1. Hf4CN [I41md], (100) surface, 3.8 Å film: DFT-r2SCAN γ_surf 2.42 J/m2
2. monoclinic Y2Al3Si2 [C2/m], (100)-oriented surface, 5.0 Å film: DFT-PBEsol γ_surf 1.33 J/m2
3. orthorhombic Cu2GeSe3, (010)-oriented surface, 11.7 Å film: DFT (LDA) γ_surf 0.47 J/m2
4. tetragonal Nb2Ru3In [P4/mmm], (110)-oriented surface, 6.7 Å film: vdW-DF-cx (remark: doubtful: it includes the strain energy of another functional's geometry) γ_surf 2.26 J/m2
5. tetragonal BaMgBiH [P4/nmm], (100)-oriented surface, 9.4 Å film: DFT-PBEsol γ_surf 0.63 J/m2
6. monoclinic PtAuAg2 [C2/m], (010)-oriented surface, 7.1 Å film: PET-MAD-S 1.6 (machine-learned potential) γ_surf 1.31 J/m2
7. tetragonal BaMgO2 [P4/nmm], (100)-oriented surface, 5.9 Å film: DFT-r2SCAN γ_surf 1.06 J/m2
8. monoclinic ordered Hf0.5Zr0.5N [C2/m], (010)-oriented surface, 7.9 Å film: DFT-r2SCAN γ_surf 2.66 J/m2
9. rhombohedral Cd4HgSTe4 [R3m], (11-20)-oriented surface, 4.5 Å film: PET-OMAD-S (machine-learned potential) γ_surf 0.19 J/m2
10. tetragonal ordered Ga0.2Al0.8N [I-4], (100)-oriented surface, 7.0 Å film: PET-OMat-S+D3(BJ) (machine-learned potential) γ_surf 4.32 J/m2
11. tetragonal ZrRhCuSi2 [I-4m2], (100)-oriented surface, 3.7 Å film: HISS (remark: doubtful: it includes the strain energy of another functional's geometry) γ_surf 2.19 J/m2
12. tetragonal CaPd2SiP [I4mm], (100)-oriented surface, 6.2 Å film: DFT (LDA) (remark: doubtful: it includes the strain energy of another functional's geometry) γ_surf 1.34 J/m2